[vdW-DF2] W2VS5Te [No. 156]: density of states within about 0.2 eV of the Fermi energy = 0.238 states/eV per atom, DOS spin polarization near EF = -62.63 %, maximum site-projected spin moment = 0.741 μB
[PBEsol] MnPt3 [P63/mmc] (remark: doubtful): density of states within about 0.2 eV of the Fermi energy = 1.006 states/eV per atom, maximum site-projected spin moment = 3.753 μB; vs measured: MnPt3 (Cu3Au type, Pm-3m): ordered moment 3.6 μB (for Mn, 77 K, neutron diffraction and magnetization)
[r2SCAN] CaPbSn4 [No. 71]: density of states within about 0.2 eV of the Fermi energy = 0.457 states/eV per atom
[BEEF-vdW] Sr3Al2SnGe [No. 44]: density of states within about 0.2 eV of the Fermi energy = 0.291 states/eV per atom
[PBEsol] Ta4IrCu3 [Pmmm]: density of states within about 0.2 eV of the Fermi energy = 0.735 states/eV per atom, GH = 66.07 GPa, Hill-averaged Young's modulus = 180.1 GPa, polycrystalline Poisson's ratio ν (Hill average) = 0.363, longitudinal sound velocity vl (polycrystalline) = 4.449 km/s, transverse wave speed cT in a polycrystalline solid = 2.064 km/s
[r2SCAN+SOC] α-Sn: density of states within about 0.2 eV of the Fermi energy = 0.040 states/eV per atom
[r2SCAN] Ba2AgNiSb2 [No. 187]: density of states within about 0.2 eV of the Fermi energy = 0.537 states/eV per atom, DOS spin polarization near EF = -49.17 %, GH = 24.21 GPa, Hill-averaged Young's modulus = 62.33 GPa, single-crystal elastic constant C11 = 88.82 GPa, single-crystal elastic constant C12 = 43.60 GPa
[PBEsol+SOC] Rb2CuNiCl6 [P-3m1], +2% biaxial strain in the (0001) plane (remark: doubtful: the average over energy may be far from the value at the Fermi level itself, and can even change the other way): density of states within about 0.2 eV of the Fermi energy = 0.549 states/eV per atom
[LDA] α-MoB2 [P6/mmm], +1% uniaxial strain along [1-100]: density of states within about 0.2 eV of the Fermi energy = 0.476 states/eV per atom, mean carrier speed at the Fermi energy = 6.643 10⁵ m/s, strain energy = 1.330 meV atom⁻¹, uniaxial stress σ (positive in tension) = 4.815 GPa
[HSE12s] hcp Al [P63/mmc], -1.6% uniaxial strain along [0001]: density of states within about 0.2 eV of the Fermi energy = 0.361 states/eV per atom, mean carrier speed at the Fermi energy = 16.63 10⁵ m/s
[optB86b-vdW] RuPd4CoSi3 [No. 38]: density of states within about 0.2 eV of the Fermi energy = 0.708 states/eV per atom
[LDA] Co2FeNi3 [P4/mmm]: density of states within about 0.2 eV of the Fermi energy = 1.053 states/eV per atom, DOS spin polarization near EF = -63.43 %, maximum site-projected spin moment = 2.368 μB, spin-orbit-induced magnetic anisotropy energy (positive for an easy axis) = 0.036 meV atom⁻¹, MCA energy density (+ easy axis, − easy plane) = 0.564 MJ/m³, local orbital moment on the most magnetic species = 0.041 μB
[vdW-DF3-opt1] Sc2PSe [Pmmn], on the lattice of Sc2AsSe: density of states within about 0.2 eV of the Fermi energy = 0.380 states/eV per atom
[HSE06] LaSc3As4 [No. 65], on the lattice of LaY3As4: density of states within about 0.2 eV of the Fermi energy = 0.045 states/eV per atom
[LAK] V2S3 [No. 167]: density of states within about 0.2 eV of the Fermi energy = 0.625 states/eV per atom
[PBEsol] Pt3Al [Pm-3m], -1.6% biaxial strain in the (110) plane: density of states within about 0.2 eV of the Fermi energy = 0.635 states/eV per atom, mean carrier speed at the Fermi energy = 3.935 10⁵ m/s, strain energy = 10.44 meV atom⁻¹, mean biaxial stress (tension positive) = -7.184 GPa
[r2SCAN+rVV10] 6R-TaSe2, -0.5% biaxial strain in the (0001) plane: density of states within about 0.2 eV of the Fermi energy = 0.595 states/eV per atom, strain energy = 0.696 meV atom⁻¹, mean biaxial stress (tension positive) = -1.018 GPa
[LDA] Ga2S2Te [R-3m], -3% biaxial strain in the (0001) plane: density of states within about 0.2 eV of the Fermi energy = 0.261 states/eV per atom, strain energy = 19.39 meV atom⁻¹, mean biaxial stress (tension positive) = -4.931 GPa
[AM05] TaP [No. 189]: density of states within about 0.2 eV of the Fermi energy = 0.399 states/eV per atom
[AM05] CrB-type NbB, +2.25% biaxial strain in the (001) plane, other dimensions held: density of states within about 0.2 eV of the Fermi energy = 0.266 states/eV per atom, mean carrier speed at the Fermi energy = 5.553 10⁵ m/s
[r2SCAN+rVV10] Ti6NiAl [No. 200], +1% biaxial strain in the (001) plane, other dimensions held: density of states within about 0.2 eV of the Fermi energy = 1.261 states/eV per atom, strain energy = 2.624 meV atom⁻¹, mean biaxial stress (tension positive) = 2.815 GPa
[PBEsol] CuAuAgSn2 [No. 156]: density of states within about 0.2 eV of the Fermi energy = 0.426 states/eV per atom
[rev-vdW-DF2] MgRu2CoC [No. 123]: density of states within about 0.2 eV of the Fermi energy = 0.974 states/eV per atom
[PBEsol] GaSb3P3As [No. 6]: density of states within about 0.2 eV of the Fermi energy = 0.288 states/eV per atom